r2SCAN run on TiZn (space group P4/mmm), (101) surface, 18.0 Å film finished: work function φ = 4.40 eV
MS1 run on Ag2SeS3 (space group Cc) (remark: doubtful: it includes the strain energy of another functional's geometry) finished: formation enthalpy = 0.07 eV atom⁻¹